[the study of a defect (r2SCAN, against HSE06's band edges)] cubic stannic sulfide (space group Fd-3m), interstitial Cl (Cl_i): defect's formation energy in mid-gap, under the growth that favours it = 1.65 eV, interstitial's formation energy in mid-gap, from its element = 0.45 eV
[r2SCAN meta-GGA] monoclinic yttrium tungstate (space group C2/c): volume = 13 Å³ per atom